Within DFT-HSE06, an O vacancy near the interface of amorphous HfO2 on amorphous InGaZnO4 (2.4 Å into the amorphous InGaZnO4 from interface 1, at a site bonded to 1 Ga + 2 In + 1 Zn) (remark: one site in one model; one charge is only metastable; the glass itself may hold the carrier; includes a wider rearrangement of the stack; not converged with the cell's size; a lower structure may be missing; this method missed its lab check; includes rebonding) is found to have a vertical CTL (+1 → +2) referenced to the VBM of a-InGaZnO4 of 1.51 eV, an E_relax after vertical transition (+1 → +2) of 2.07 eV and a total mass-weighted displacement, +2/+1 of 25.7 amu^½ Å. an O vacancy near the interface of amorphous SiO2 on amorphous InGaZnO4 (model 2) (3.2 Å into the amorphous InGaZnO4 from interface 1, at a site bonded to 2 Ga + 1 Zn) was studied in DFT-HSE06 (remark: one site in one model; a metastable level; the glass itself may hold the carrier; not converged with the cell's size; this method missed its lab check; includes rebonding), where its vertical CTL (+1 → 0) referenced to the VBM of a-InGaZnO4 equals 3.26 eV, its E_relax after vertical transition (+1 → 0) equals 1.27 eV, its vertical CTL (0 → +1) referenced to the VBM of a-InGaZnO4 equals 0.65 eV, its E_relax after vertical transition (0 → +1) equals 1.34 eV and its total mass-weighted displacement, +1/0 equals 13.0 amu^½ Å. near-interface oxygen vacancy in a-Al2O3/a-InGaZnO4 (at a depth of 2.4 Å in amorphous InGaZnO4 from interface 1, with 2 Ga and 1 Zn nearest neighbors) was studied in DFT-HSE06 (remark: one site in one model; one charge is only metastable; the glass itself may hold the carrier; a nearby site is lower; a lower state of another sort isn't counted; not converged with the cell's size; a lower structure may be missing; this method missed its lab check; includes rebonding), where its vertical CTL (+1 → +2) referenced to the VBM of a-InGaZnO4 equals 1.06 eV, its E_relax after vertical transition (+1 → +2) equals 1.90 eV and its total mass-weighted displacement, +2/+1 equals 16.2 amu^½ Å.